DFT results

At the rev-vdW-DF2 level, CHCCHC on Ru(0001) with 3.9 preadsorbed O atoms per nm² (surface cell area 1.02 nm²) shows a sum of net atomic Bader charges over the adsorbate of -0.82 e, a Δφ on adsorption of -0.40 eV and a harmonic ν_max of the adsorbate of 3059 cm-1.

At the r2SCAN+rVV10 level, atomic H adsorbed on hydroxylated monoclinic HfO2(001), with 7.6 bridging OH per nm² (coverage 0.95 per nm²) shows an adsorbate charge state from Bader charge analysis (net charge, electron gain negative) of 0.59 e, a ΔE_vac on adsorption of -0.41 eV and an absolute net spin population of the adsorbate from Hirshfeld analysis of 0.01 μB.